DFT results

Compound  System  Functional  Remark  E(+1/0) − E_V, with E_V of amorphous ZrO2 [eV]  (+1/0) charge transition level below the CBM of amorphous ZrO2 [eV]  E(+1/0) − E_V, with E_V of amorphous Al2O3 [eV]  (+1/0) charge transition level below the CBM of amorphous Al2O3 [eV]
interstitial H near the interface of amorphous ZrO2 on amorphous Al2O3  0.3 Å into the amorphous Al2O3 from interface 2, bonded to 1 O at charge +1, bonded to 2 Zr at charge -1  DFT-HSE06  one site in one model; a metastable level; the H stays a proton, with its electrons on the stack's own atoms; its depth differs with its charge; this method missed its lab check  4.81  0.26  4.42  1.02